DFT results

crystal  symmetry  case  functional  remark  result
Si3CGe2  I-4m2  P substituting for C, 1 in 5  DFT-PBEsol  -  ΔE<sub>sub</sub> -2.16 eV
W3Se5S  -  sheet  DFT-r2SCAN  doubtful  IP 5.51 eV
In<sub>2</sub>AlN<sub>2</sub>As  Pm, #6  Se substituting for N (Se<sub>N</sub>) (site 1 of 4), 25% Se doping  DFT-PBEsol  -  lattice parameter along the a axis 6.562 angstrom; b 3.760 angstrom; lattice constant c 9.462 angstrom; mean dopant–neighbour distance over the 4 closest atoms 2.581 angstrom; lattice volume change on a per-atom basis 14.98 %
ordered Mg<sub>0.5</sub>Cd<sub>0.5</sub>Se (10-10)  P6<sub>3</sub>mc, #186  11.2 Å thick film  DFT-PBE  -  average nearest-neighbour interatomic distance 2.562 angstrom; film thickness measured between the outermost atomic centers 10.75 angstrom; minimum atomic pair distance r<sub>min</sub> 2.445 angstrom